Al2 B1 Ir6(111) slab (space group Fm-3m), 9.1 Å thick layer
functional: HSE06
DOS within ~0.2 eV of E<sub>F</sub>: 0.559 states/eV per atom

Hf2 Rh1 Ru1(110) slab (space group Fm-3m), 6.8 Å thick layer
functional: r2SCAN
remark: doubtful
DOS within ~0.2 eV of E<sub>F</sub>: 0.592 states/eV per atom

Ga2 Sc3 Zn7(100) slab (space group C2/m), 12.7 Å thick layer
functional: HSE06
DOS within ~0.2 eV of E<sub>F</sub>: 0.476 states/eV per atom

C1 La6 N2(110) slab (space group P-1), 9.2 Å thick layer
functional: OFR2
DOS within ~0.2 eV of E<sub>F</sub>: 0.979 states/eV per atom